DFT results

Crystal	Case	Theory	Remark	e²qQ/h of ⁹⁹Tc [MHz]
tetragonal rutile stannic oxide	Tc atom occupying a Sn lattice site (Tc_Sn), charge 0, spin 3/2, about D2h symmetry, nucleus: Tc with 6 O at 2.02 to 2.03 Å, part of the defect and with the most spin	PBEsol on HSE06 geometries	not checked against measurements	-13.7